DFT results

compound; space group; system; theory; remark; result
monoclinic ZrO2; -; O self-interstitial, charge -1, spin 1/2, about C1 symmetry, nucleus: Zr with 8 O at 2.07 to 2.36 Å, 2.21 Å from the atom with the most spin; HSE; this charge is never the stable one; "quadrupolar coupling constant of ⁹¹Zr 16.5 MHz; ηQ 0.25; integrated spin magnetization in the atom's Voronoi volume -0.015 electrons; s-orbital spin population in the atom's PAW sphere -0.003 electrons; atomic p spin population ρp (PAW sphere) -0.001 electrons; d-projected spin magnetization within the atom's PAW sphere -0.010 electrons"
HfZrO4; Pc; Cu on Hf's site, polar orthorhombic phase, Hf and Zr in alternate (001) planes, charge +1, spin 2, about C1 symmetry, nucleus: Zr with 7 O at 2.04 to 2.30 Å, 3.62 Å from the atom with the most spin; PBEsol on HSE06 geometries; "not checked against measurements; this charge is never the stable one; a lower, rearranged state exists; not a gapped ground state in this method"; quadrupolar coupling constant of ⁹¹Zr 19.9 MHz